AlTaC₂ in I-42d by DFT-r2SCAN -> shear elastic modulus 74 GPa, elastic modulus 195 GPa
Ru₂ZrEr in Fm-3m by r2SCAN+U (remark: 4f moments left out) -> magnetic moment per atom 0.0 Bohr magnetons per atom
ordered SiTe₀.₅S₀.₅ in P2₁ by r2SCAN+rVV10 -> K_0 27 GPa
NbOI3 in Cm by r2SCAN+rVV10 -> average volume per atom 35 Å^3/atom
ordered Ga₀.₅Al₀.₅Bi in I-42d, (102) facet by r2SCAN+rVV10 -> surface energy 0.6 J m⁻²
SnGaInBeAs₄ in I-4 by DFT-r2SCAN -> theoretical band gap 0.8 eV
MoVBa₂O₆ in Fm-3m by DFT-r2SCAN -> formation energy per atom -2.8 eV per atom
NaSr2Ge2 in P4/mbm by DFT-r2SCAN -> shear elastic modulus 21 GPa, elastic modulus 51 GPa
Sn₃ZrO₈ in Pmmm by DFT-r2SCAN -> mass density 6.47 g cm⁻³, formation energy with respect to competing phases 22 meV per atom, cohesive energy 5.50 eV per atom
CuCdGe3As5 in P1 by r2SCAN+rVV10 -> magnetic moment per atom 0.0 Bohr magnetons per atom
Al₄GeSiTe₂ in P3m1 by DFT-HSE06 -> birefringence at 248 nm from the HSE06 band structure 1.214, index of refraction at λ = 248 nm (HSE06) 2.54
ReTi₂B₂ in P4/mbm by Meep, on r2SCAN -> dense-line contrast of the mask 94.3 %, mask-induced best-focus difference between two pitches 6.1 nm